Ru2YSi2 [I4/mmm] by GGA-PBEsol => ΔHf -0.93 eV per atom
cesium trichlorogermanate [Pm-3m], with the lattice vectors of CsGeBr3 by rev-vdW-DF2 => computed direct gap Eg,dir 1.604 eV